First-principles data

- α-cristobalite SiO₂(101) with 4.9 Q3 silanols (single Si-OH) per nm², reaction O-Co(C5H5)* + H2 → O-CoH* + CpH (co-reactant's ligand exchange; following O-H* + CoCp2 → O-Co(C5H5)* + CpH; the grafted Co is bonded to one O and one OH of the surface), 1.63 nm² supercell: HSE06-D3(BJ)//r2SCAN+rVV10 (remark: not checked against measurements; the reference surface isn't in its lowest form) desorption energy of the gaseous product 0.46 eV
- Si(100)-(2×1), with one H on each dimer atom, etch step (*Si)2(*SiH)SiF + HF(g) + H2O(g) → (*Si)(*SiH)SiF2 + *SiH + H2O(g) (HF breaking the Si-Si back bond, with H2O as the proton's relay; doped with P; P in place of a subsurface Si, two bonds from the site), 1.18 nm² cell: rev-vdW-DF2//r2SCAN+rVV10 (remark: not checked against measurements; a better way to the gas may need less; for very heavy doping, and the dopant's effect is uncertain by about 0.1 eV) desorption energy of the gaseous product 0.37 eV
- a-Si₃N₄ surface at coverages of 4.3 nm⁻² for NH₂ and 4.3 nm⁻² for NH, etch step (*N)3Si(OH) + H2O(g) + H2O(g) → (*N)2Si(OH)2 + *NH + H2O(g) (H2O breaking the Si-N back bond, with a second H2O as the proton's relay), fourfold-coordinated Si, initially 1.65 Å from O and 1.73/1.78/1.79 Å from its N neighbors, 1.78 Å bond dissociates, 1.16 nm² simulation cell: RPBE//r2SCAN+rVV10 (remark: not checked against measurements; a better way to the gas may need less; its edge-sharing tetrahedra may be unusually reactive; one patch of a glass that a learned potential made; one site of one small amorphous model; the surface is metastable, as it has a lower form) desorption energy of the gaseous product 0.20 eV